DFT results

Al(110) slab, initially bare, with S surface coverage of 13.3 atoms per square nanometre, lateral cell area of 0.90 nm² / r²SCAN+rVV10 (remark: a rebuilt layer, which a real surface needn't reach; from a provisional projection) / mean ICOHP of the intact back bonds to Al before the modification (lifted surface Al bonded to 4 S of the added atoms) -2.69 eV / mean ICOHP of the intact back bonds to Al after the modification (lifted surface Al bonded to 4 S of the added atoms) -0.61 eV